Simulation summary

a-In2O3, In atom (bonded to 6 O; 3.31 Å from the defect) at interstitial H (charge -1; as a hydroxyl; nearest metals In at 2.5 Å, In at 2.6 Å, In at 2.8 Å, In at 2.9 Å and In at 3.3 Å) | HSE06 on r²SCAN geometries (remark: such values missed their lab check, which had only other elements; a learned potential made the glass; it may ionize in a larger cell; metals trap two of the electrons, and in HSE06 such forms are almost never as stable as charge +1; the sign means little, as η is near 1) | ¹¹⁵In nuclear quadrupole coupling constant (C_Q) 217 MHz
a-In-Ga-O (cation ratio In:Ga = 1:2), In atom (bonded to 5 O; 2.54 Å from the defect) at interstitial H (charge -1; as a hydroxyl; nearest metals In at 2.5 Å, In at 2.5 Å, In at 2.5 Å, Ga at 2.9 Å and Ga at 3.1 Å) | LAK on r²SCAN geometries (remark: such values missed their lab check, which had only other elements; a learned potential made the glass; metals trap two of the electrons, and in HSE06 such forms are almost never as stable as charge +1; includes a lasting rearrangement of the glass) | ¹¹⁵In nuclear quadrupole coupling constant (C_Q) 184 MHz